Q: What does PBEsol give for RuCo (P3m1) (-0.8% [0001] uniaxial strain)?
A: The mean atomic volume is 12 A^3/atom.